Calculated properties

A C atom (bonded to 2 C and O) of intact adsorbed hexafluoroacetylacetone (enol) on bare Ge(100) in the p(2×2) buckled-dimer reconstruction (coverage 0.78 × 10¹⁴ cm⁻²) was studied in r2SCAN+rVV10, where its shortest bond length C-C equals 1.34 Å, its longest bond length C-C equals 1.51 Å, its bond length C-O equals 1.35 Å and its height above the adsorbate-free surface's top heavy atom equals 1.9 Å.